crystal & space group & case & method & remark & ionization energy [eV] \\
\hline
AlY$_{2}$F$_{9}$ & P-3m1 & (0001) surface, terminated by a half-occupied layer of F over Y, from the bulk band edges & DFT-HSE06 & - & 12.1 \\
LiCaUF8 & I-4 & (1 0 1) slab, top layer F, then Li, from the bulk band edges & r2SCAN+U & - & 8.2 \\
PdSr$_{4}$O$_{6}$ & R-3c & (10-11) surface, terminated by Sr over O, from the bulk band edges & DFT-r2SCAN & - & 4.2 \\
Nd$_{3}$NaGeS$_{7}$ & P6$_{3}$ & (11-20) surface, terminated by Nd over S, from the bulk band edges & DFT-HSE06 & 4f levels left out & 5.1 \\